First-principles data

ordered CuW$_{0.75}$Mo$_{0.25}$O$_{4}$ [P1] | r2SCAN+U | magnitude of m$_{s}$(Cu) with SOC 0.73 μ_B